DFT results

Task: estimate the ωB97M-V/SMD//B3LYP-D4 with no outer waters result for the aqueous [MoOCl2(OH)2(H2O)]⁻ ion (spin doublet, distorted octahedral coordination).
Answer: Mo IAO atomic charge 1.61 e, mean IAO ligand charge ⟨q(Cl)⟩ -0.59 e, IAO charge on the water ligand 0.08 e, average IAO charge per hydroxide ligand -0.47 e, IAO partial charge on the oxo oxygen -0.56 e and highest IAO charge on any H atom 0.419 e